{"formula": "InGaZnO4 (amorphous, quench rate = 270 K/ps)", "case": "O atom (of those within 4 Å) whose 1s level changes most at an O vacancy (charge +2)", "xc": "HSE06 ΔSCF on r²SCAN geometries", "remark": "not checked against measurements; a learned potential made the glass; without the cell's charged background, about 0.2 eV higher per unit of positive charge; some sites aren't minima in HSE06; some sites include a lasting rearrangement of the glass", "avg. ΔBE(O 1s) (32 sites, vs. mean O BE of the defect-free film) [eV]": 0.62, "Eb(O 1s, lowest of 32 sites) − Eb(O 1s, defect-free film mean) [eV]": -1.00, "O 1s BE shift vs. the defect-free film's O mean (highest of 32 sites) [eV]": 1.47, "average O 1s binding energy of the 4 sites bonded to 2 In and 1 Ga minus the average for O in the defect-free film [eV]": 0.00, "average O 1s binding energy of the 3 sites bonded to 2 In and 2 Zn minus the average for O in the defect-free film [eV]": 0.32, "average O 1s binding energy of the 6 sites bonded to 1 In and 2 Ga minus the average for O in the defect-free film [eV]": 1.21}